Simulation summary

wurtzite AlP / r2SCAN meta-GGA / lowest zone-centre optic mode frequency (negative when imaginary) 111.7 1/cm / ε_∞ (isotropic average) 7.378; vs experiment: AlP (F-43m): electronic permittivity 7.54